Computed values

crystal	case	theory	remark	result
extra Ga atom at an interstitial site near the amorphous Al2O3/amorphous InGa3Zn2O8 interface	1.8 Å into the amorphous InGa3Zn2O8 from interface 1, bonded to 4 O at charge +3, bonded to 3 O + 1 Zn at charge +1	HSE06	one site in one model; a metastable level; the glass itself may hold the carrier; includes a wider rearrangement of the stack; not converged with the cell's size; this method missed its lab check	+2/+1 CTL referenced to the VBM of amorphous InGa3Zn2O8 2.24 eV; trap level (+2/+1) below EC of a-InGa3Zn2O8 0.62 eV; +2/+1 CTL referenced to the VBM of amorphous Al2O3 1.99 eV; trap level (+2/+1) below EC of a-Al2O3 3.45 eV
N on O's site near the interface of amorphous HfO2 on amorphous InGa3Zn2O8	1.9 Å into the amorphous HfO2 from interface 1, at a site bonded to 3 Hf + 1 Zn	r2SCAN	one site in one model; includes a wider rearrangement of the stack; not converged with the cell's size; the same calculation in HSE06 missed its lab check	+5/+4 CTL referenced to the VBM of amorphous InGa3Zn2O8 1.08 eV